Simulation summary

[HSE06] 4H-silicon carbide, Ga-O pair (Ga_Si–O_C), in its lowest form at each charge (remark: not checked against measurements): variation in defect formation energy with Fermi level at the top of the valence band, charge state -1, isotropic volume change of -1.5% = 146 meV, variation in defect formation energy with Fermi level at the top of the valence band, charge state -1, isotropic volume change of +1.5% = -148 meV, change in defect formation energy at -2% biaxial strain in the (001) plane for charge state -1, with the Fermi level at the VBM = 134 meV, change in defect formation energy at +2% biaxial strain in the (001) plane for charge state -1, with the Fermi level at the VBM = -476 meV, change in defect formation energy at -1% strain under uniaxial stress along [100] for charge state -1, most favorable orientation, Fermi level at the VBM = -118 meV, change in defect formation energy at +1% strain under uniaxial stress along [100] for charge state -1, most favorable orientation, Fermi level at the VBM = -197 meV